Calculations on rhombohedral AgCu8Se6 (R-3, no. 148) with DFT-LDA yield a density of states within about 0.4 eV of the Fermi energy of 0.534 states/eV per atom.
With OFR2, we obtain for Sc substituting for Cu (Sc_Cu) in orthorhombic CaCu2O3 (Pmmn, no. 59) (25% Sc) (remark: doubtful) a density of states within about 0.4 eV of the Fermi energy of 0.248 states/eV per atom.